{"compound": "Ag7Al", "space_group": "C2/m", "system": "neutral Ag vacancy (next to 12 Ag), 32-atom cell", "method": "BEEF-vdW", "density of states within about 0.4 eV of the Fermi level [states/eV per atom]": 0.297}
{"compound": "NiSr₂Ge", "space_group": "R3m, rhombohedral", "system": "substitutional Si impurity at the Ge site, 1 of 7 replaced", "method": "r2SCAN meta-GGA", "density of states within about 0.4 eV of the Fermi level [states/eV per atom]": 0.819}
{"compound": "Zr₁₂HfMg₃", "space_group": "P4/mmm, tetragonal", "system": "neutral Zr vacancy (site 2 of 5), 32-site supercell", "method": "HSE06 hybrid DFT", "density of states within about 0.4 eV of the Fermi level [states/eV per atom]": 0.867}
{"compound": "Nb₃S₄", "space_group": "P6₃/m, hexagonal", "system": "substitutional Ti impurity at the Nb site, 1 of 12 replaced", "method": "GFN1-xTB (tight binding)", "density of states within about 0.4 eV of the Fermi level [states/eV per atom]": 0.954}
{"compound": "InPd", "space_group": "Pm3̄m, cubic", "system": "substitutional Rh impurity at the In site, x_Rh = 25%", "method": "DFT-LDA", "density of states within about 0.4 eV of the Fermi level [states/eV per atom]": 0.636}
{"compound": "AlGa₃N₃As", "space_group": "Cm, monoclinic", "method": "WC", "density of states within about 0.4 eV of the Fermi level [states/eV per atom]": 0.061}
{"compound": "CuO", "space_group": "P4₂/mmc, tetragonal", "system": "substitutional Pb impurity at the Cu site, x_Pb = 25%", "method": "HSE06 hybrid DFT", "density of states within about 0.4 eV of the Fermi level [states/eV per atom]": 0.247}
{"compound": "TiAg2Al9", "space_group": "P4/mmm", "system": "Ga substituting for Al (site 4 of 4), 2.78% Ga", "method": "HSE06 hybrid DFT", "density of states within about 0.4 eV of the Fermi level [states/eV per atom]": 0.339}